Calculated properties

r2SCAN+rVV10 gives a surface W atom (bonded to H and 10 W, and to Si of the adsorbate; 0.1 Å above the adsorbate-free surface's top heavy atom) beside reacted SiH(NMe2)3 (split into C6H18N3Si (on W) and H (on W)) on pristine W(110) (coverage = 0.88/nm2) (remark: other products may be lower) a bond length W-H of 1.77 Å, a shortest bond length W-W of 2.73 Å, a longest bond length W-W of 3.18 Å and a bond length W-Si (to the adsorbate) of 2.61 Å.